Simulation summary

Task: estimate the r2SCAN+rVV10 result for Rb2TeS4 (space group C2).
Answer: formation enthalpy -0.65 eV per atom

Q: What does r2SCAN+rVV10 give for CuGaSiSe₄ (space group No. 82)?
A: The formation enthalpy is -0.54 eV per atom.

Task: estimate the r2SCAN+rVV10 result for Cd3ZnSe4 (space group P-43m).
Answer: formation enthalpy -0.74 eV per atom

Q: What does r2SCAN+rVV10 give for Al₂SiS (space group No. 122)?
A: The formation enthalpy is -0.43 eV per atom.

Q: What does r2SCAN+rVV10 give for CsMgI₃ (space group No. 194)?
A: The formation enthalpy is -1.48 eV per atom.

Q: What does r²SCAN give for CuGeSiP₃ (space group No. 8)?
A: The formation enthalpy is -0.20 eV per atom.

Task: estimate the HSE06 result for SrLa₃MgAlO₈ (space group No. 38).
Answer: formation enthalpy -3.27 eV per atom

Measurements on OsSi (P213) find a formation enthalpy of -65.2 kJ/mol (298 K).
Q: What does r²SCAN give for B20 OsSi?
A: The formation enthalpy is -0.38 eV per atom.